## InGa3Sb4 (space group Amm2)
BLYP results
remark: doubtful: it includes the strain energy of another functional's geometry
E_form: -0.2 eV/atom

## SrSnTeO6 (space group P312)
r²SCAN results
E_form: -2.0 eV/atom

## Sc6BiSb2S3 (space group C2/m)
AM05 results
E_form: -1.4 eV/atom

## HgGaSSe (space group R3m)
optB88-vdW results
remark: doubtful: it includes the strain energy of another functional's geometry
E_form: -0.2 eV/atom

## CsNbI6 (space group R-3m)
r²SCAN results
E_form: -1.0 eV/atom

## ordered Zn0.625Hg0.375S (space group P3m1)
PBEsol results
E_form: -0.6 eV/atom

## ScZrN2 (space group R-3m)
PBEsol results
E_form: -2.0 eV/atom

## Pb2Zn2SeSTe2 (space group Pm)
BLYP results
E_form: -0.5 eV/atom

## Rb2NbSeBr3F2 (space group Fmm2)
mBEEF results
E_form: -2.0 eV/atom

## Cd3ZnS2Te2 (space group R3m)
PBEsol+D3(BJ) results
E_form: -0.4 eV/atom

## Hf2MoRu (space group P4/mmm)
r²SCAN results
E_form: -0.4 eV/atom

## CuHf3N4 (space group Pm-3m)
AM05 results
E_form: -1.3 eV/atom